DFT results

formula & symmetry & theory & result \\
\hline
K2Li2SeS & Imma & PET-OMAD-S (machine-learned potential) & aggregate shear-wave velocity V_S 2.554 km/s; Debye characteristic temperature from elastic data 299.2 K \\
tetragonal ordered Hf0.5Zr0.5SiAs & P4mm, #99 & HSE06 & ΔH_f -0.81 eV/atom \\